Task: estimate the HSE06 on r2SCAN+rVV10 geometries result for a free-standing (100) slab of nonpolar orthorhombic (Pbcn) Hf0.5Zr0.5O2 with 6 cation layers (indexed on a 4.9 × 5.7 × 5.2 Å cell, Hf and Zr in alternate planes, in-plane lattice relaxed, with areas as cut, bare) (remark: this method missed its lab check; the k-mesh can miss a band edge).
Answer: ionization energy from the bulk VBM averaged over both surfaces 8.90 eV

Task: estimate the r2SCAN+rVV10 result for a freestanding (010)-oriented monoclinic HfO2 (P21/c) thin film with a thickness of 6 cation layers (26 Å² surface cell, 1 NH3 added to each of the top and bottom faces) (remark: the same calculation in HSE06 missed its lab check; sensitive to the arrangement of H; the k-mesh can miss a band edge).
Answer: ionization energy from the bulk VBM averaged over both surfaces 6.66 eV

Q: What does r2SCAN+rVV10 give for a free-standing (100) slab of polar orthorhombic (Pca21) ZrO2 with 2 cation layers (polar c axis, coverage of 2 H2O per 26 Å² on each face) (remark: the same calculation in HSE06 missed its lab check; sensitive to the arrangement of H; the k-mesh can miss a band edge)?
A: The ionization energy from the bulk VBM averaged over both surfaces is 6.14 eV.